Task: estimate the PET-OMat-S (machine-learned potential) result for AlCa2Cu3Ge4 (P-4m2) (remark: without LO-TO splitting).
Answer: highest optical phonon frequency at Γ 306 cm-1

Task: estimate the SevenNet-l3i5 (machine-learned potential) result for GaLuO3 (C2/m) (remark: without LO-TO splitting).
Answer: highest optical phonon frequency at Γ 688 cm-1

Task: estimate the SevenNet-0 (machine-learned potential) result for BrI5Rb2V (I4mm) (remark: doubtful: it relaxed to a cell whose proportions differ from the given one's by over 8%; without LO-TO splitting).
Answer: highest optical phonon frequency at Γ 220 cm-1

Task: estimate the BEEF-vdW result for Hg5MgS6 (C222) (remark: without LO-TO splitting).
Answer: highest optical phonon frequency at Γ 319 cm-1

Q: What does GGA-PBEsol give for Ca2ZnSb2 (C2/m) (remark: without LO-TO splitting)?
A: The highest optical phonon frequency at Γ is 205 cm-1.

Task: estimate the PET-MAD-S 1.6+D3(BJ) (machine-learned potential) result for Al2BaF10Sr (Imm2) (remark: without LO-TO splitting).
Answer: highest optical phonon frequency at Γ 851 cm-1

Task: estimate the PET-MAD-S 1.6 (machine-learned potential) result for AsBIn2P2 (Cm) (remark: without LO-TO splitting).
Answer: highest optical phonon frequency at Γ 663 cm-1

Q: What does GGA-PBEsol give for Ba7Cd2Li2O40P12 (P-1) (remark: without LO-TO splitting)?
A: The highest optical phonon frequency at Γ is 1218 cm-1.

Q: What does SevenNet-0 (machine-learned potential) give for Fe5Ir (Amm2) (remark: doubtful: it relaxed to a cell whose proportions differ from the given one's by over 8%; without LO-TO splitting)?
A: The highest optical phonon frequency at Γ is 291 cm-1.

Task: estimate the PET-OMat-S (machine-learned potential) result for Bi2O7Ta2 (Fd-3m) (remark: without LO-TO splitting).
Answer: highest optical phonon frequency at Γ 732 cm-1

Q: What does r²SCAN+D3(BJ) give for C10H8Cl2F2N2Pt (P-1) (remark: without LO-TO splitting)?
A: The highest optical phonon frequency at Γ is 3235 cm-1.

Q: What does PET-MAD-S 1.6 (machine-learned potential) give for In7Bi2 (P-31m) (remark: without LO-TO splitting)?
A: The highest optical phonon frequency at Γ is 98 cm-1.

Task: estimate the MACE-MPA-0 (machine-learned potential) result for AgNiY (Pmma) (remark: without LO-TO splitting).
Answer: highest optical phonon frequency at Γ 193 cm-1

Task: estimate the MACE-MPA-0+D3(BJ) (machine-learned potential) result for Mo2S2SeTe (P3m1) ((0001) in-plane biaxial strain of -3%) (remark: without LO-TO splitting).
Answer: highest optical phonon frequency at Γ 439 cm-1

Q: What does r²SCAN give for TiCu2Zn (P4/mmm) (remark: without LO-TO splitting)?
A: The highest optical phonon frequency at Γ is 254 cm-1.

Q: What does EAM (force field) give for Co5Pd2Pt3 (P3m1) (remark: without LO-TO splitting)?
A: The highest optical phonon frequency at Γ is 310 cm-1.